Sc2Rh5SnGe2 [#127]
functional: r2SCAN
average Bader charge of Sc: 1.68 e
average Bader charge of Rh: -0.80 e
average Bader charge of Sn: 0.51 e
average Bader charge of Ge: 0.06 e

Zr6GeTe2 [#189]
functional: r2SCAN
average Bader charge of Zr: 0.91 e
average Bader charge of Ge: -1.99 e
average Bader charge of Te: -1.74 e

potassium pentafluoroaluminate [#123]
functional: r2SCAN
average Bader charge of K: 0.91 e
average Bader charge of Al: 2.63 e
average Bader charge of F: -0.89 e

ScHf2Sn2 [#127]
functional: r2SCAN
average Bader charge of Sc: 1.38 e
average Bader charge of Hf: 1.00 e
average Bader charge of Sn: -1.70 e